HSE predicts that Pd₃ZnO₆ in Cmmm, orthorhombic (uniaxial [010] strain of -1.5%) has an onset of strong absorption (10 per μm) of 2.691 eV, a reflectance at 589 nm of 28.86 %, a refractive index at 589 nm of 3.293, an extinction coefficient at 589 nm of 0.290, a refractive index at 193 nm of 1.827 and an extinction coefficient at 193 nm of 1.320.

GGA-PBEsol gives Ba₄O₂TeSe in Amm2, orthorhombic (keeping the Sr₄O₂TeSe lattice) an onset of strong absorption (10 per μm) of 3.026 eV, a reflectance at 589 nm of 21.05 %, a refractive index at 589 nm of 2.693, an extinction coefficient at 589 nm of 0.087, a refractive index at 193 nm of 1.931 and an extinction coefficient at 193 nm of 1.485.